According to vdW-DF3-opt2, In2Ta2CS2 in No. 166 has a mass per unit volume of 8.30 g cm⁻³, a decomposition energy ΔEd (compound minus competing phases) of 7 meV/atom and a density of states at the Fermi energy of 0.34 per eV per atom.

At the r2SCAN+rVV10 level, BiNa3Se3 in No. 217 shows a mass per unit volume of 4.08 g cm⁻³, a decomposition energy ΔEd (compound minus competing phases) of 80 meV/atom and an energy of cohesion of 2.95 eV/atom.

According to DFT (r2SCAN), MgHgAu4O8 in P2/c has a mass per unit volume of 10.75 g cm⁻³, a decomposition energy ΔEd (compound minus competing phases) of 14 meV/atom and an energy of cohesion of 3.38 eV/atom.

At the DFT (r2SCAN) level, trizinc tellurate (Zn3TeO6) in No. 148 shows a mass per unit volume of 6.22 g cm⁻³, a decomposition energy ΔEd (compound minus competing phases) of 30 meV/atom and an energy of cohesion of 3.82 eV/atom.